DFT results

formula	symmetry	method	result
triclinic CoSn2F6·6H2O	P-1	r2SCAN+U+rVV10	Bader partial charge averaged over Co sites 1.48 e; Bader partial charge averaged over Sn sites 1.57 e; Bader partial charge averaged over O sites -1.27 e; Bader partial charge averaged over H sites 0.65 e; Bader partial charge averaged over F sites -0.79 e
orthorhombic Ag2 Bi1 Sn1	Pbcm	r2SCAN+rVV10	Bader partial charge averaged over Ag sites -0.25 e; Bader partial charge averaged over Sn sites 0.34 e; Bader partial charge averaged over Bi sites 0.16 e
orthorhombic C1 Fe2 La1 Si1	Cmcm	r²SCAN	Bader partial charge averaged over La sites 1.61 e; Bader partial charge averaged over Fe sites 0.25 e; Bader partial charge averaged over Si sites -0.70 e; Bader partial charge averaged over C sites -1.41 e
cubic Ba2 Cu1 H6 Li1	Fm-3m	r²SCAN	Bader partial charge averaged over Li sites 0.86 e; Bader partial charge averaged over Ba sites 1.35 e; Bader partial charge averaged over Cu sites 0.34 e; Bader partial charge averaged over H sites -0.65 e
MgCdMnCl6	P42nm	r2SCAN+U	Bader partial charge averaged over Mg sites 1.75 e; Bader partial charge averaged over Cd sites 1.25 e; Bader partial charge averaged over Mn sites 1.48 e; Bader partial charge averaged over Cl sites -0.75 e
triclinic C14H6Dy2K2O18	P-1	r2SCAN+rVV10	Bader partial charge averaged over K sites 0.90 e; Bader partial charge averaged over Dy sites 2.32 e; Bader partial charge averaged over H sites 0.46 e; Bader partial charge averaged over C sites 0.99 e; Bader partial charge averaged over O sites -1.28 e
monoclinic Bi10 O24 Se3	C2	r²SCAN	Bader partial charge averaged over Bi sites 1.99 e; Bader partial charge averaged over Se sites 2.95 e; Bader partial charge averaged over O sites -1.20 e
tetragonal Co4 Ga3 Sc1	P4/mmm	r²SCAN	Bader partial charge averaged over Sc sites 1.46 e; Bader partial charge averaged over Co sites -0.46 e; Bader partial charge averaged over Ga sites 0.13 e
trigonal Ir1 Mg1 O6 Ru1	P-31c	r²SCAN	Bader partial charge averaged over Mg sites 1.76 e; Bader partial charge averaged over Ru sites 2.12 e; Bader partial charge averaged over Ir sites 2.04 e; Bader partial charge averaged over O sites -0.99 e
trigonal Ir1 Pd2 Te6	P-31m	r2SCAN+rVV10	Bader partial charge averaged over Pd sites -0.18 e; Bader partial charge averaged over Ir sites -0.38 e; Bader partial charge averaged over Te sites 0.12 e
monoclinic Cu1 H1 Li1 O5 S1	P21/m	r2SCAN+U	Bader partial charge averaged over Li sites 0.92 e; Bader partial charge averaged over Cu sites 1.30 e; Bader partial charge averaged over H sites 0.61 e; Bader partial charge averaged over S sites 4.09 e; Bader partial charge averaged over O sites -1.38 e
orthorhombic Al3 Hf2 Sc1	Imma	r²SCAN	Bader partial charge averaged over Sc sites 1.25 e; Bader partial charge averaged over Hf sites 0.60 e; Bader partial charge averaged over Al sites -0.82 e